RPBE on rescaled r²SCAN geometries run on WSi2 [I4/mmm, #139], Cl trapped at a vacancy of W, Cl adjacent to 5 Si (remark: not checked against measurements) finished: interstitial Cl–vacancy binding energy without zero-point correction (positive = attractive) = 5.50 eV, Eb(Cl–vacancy) for interstitial Cl (positive = bound, incl. r²SCAN ZPE) = 5.52 eV